Calculations on Al3GaAs4 (P-43m) with PET-OMat-S (machine-learned potential) yield a mean atomic volume of 23.6 Å^3/atom.
With DFT-PBEsol, we obtain for TaGeSi (P3212) a mean atomic volume of 15.1 Å^3/atom.